Computed values

Co1 Fe2 Mn1 (110) surface in Pmm2, No. 25, 5.7 Å film
functional: HSE06 hybrid DFT
remark: doubtful: it includes the strain energy of another functional's geometry
surface energy: 1.94 J/m^2

Fr1 H5 Rb4 (100) surface in Immm, No. 71, 6.4 Å film
functional: GGA-PBEsol
surface energy: 0.27 J/m^2

Al1 Mg2 Pd4 Y1 (11-20) surface in R-3m, No. 166, 6.8 Å film
functional: r2SCAN+D3(BJ)
remark: doubtful: it includes the strain energy of another functional's geometry
surface energy: 1.47 J/m^2

Ga2 Mg1 Te4 (101) surface in I-42m, No. 121, 21.4 Å film
functional: r2SCAN+rVV10
remark: doubtful: it includes the strain energy of another functional's geometry
surface energy: 0.43 J/m^2

Ge2 Pd3 Si1 Ti3 (10-10) surface in P-62m, No. 189, 22.6 Å film
functional: r2SCAN+D3(BJ)+SOC
remark: doubtful: it includes the strain energy of another functional's geometry
surface energy: 2.53 J/m^2

Au1 Sc1 Sn1 (10-10) surface in P6₃mc, No. 186, 11.8 Å film
functional: GGA-PBEsol
surface energy: 1.50 J/m^2

ordered Ga₀.₅Al₀.₅N (100) surface in Pca2₁, No. 29, 5.4 Å film
functional: DFT-LDA
remark: doubtful: it includes the strain energy of another functional's geometry
surface energy: 2.00 J/m^2

Ba3 Ca1 Mg1 (001) surface in Cmcm, No. 63, 9.3 Å film
functional: HSE06 hybrid DFT
remark: doubtful: it includes the strain energy of another functional's geometry
surface energy: 0.33 J/m^2